| Formula | Space group | System | Method | Energy of formation [eV] |
|---|---|---|---|---|
| mercury(II) selenide | Pnma, no. 62 | neutral Se_Hg, Hg-rich environment, 32 atoms per supercell | rVV10 | 0.94 |